DFT results

r2SCAN run on SnInNi2Ba (P4/nmm, #129) finished: mean Bader charge (Ba) = 1.22 e, mean Bader charge (Ni) = -0.51 e, mean Bader charge (In) = 0.00 e, mean Bader charge (Sn) = -0.19 e